crystal  space group  theory  volume [Å^3/atom]
Ca5N2Se2  C2/m  r2SCAN+D4  21.6
BaPdS2 (barium palladium sulfide)  Cmcm  SevenNet-0+D3(BJ) (machine-learned potential)  24.6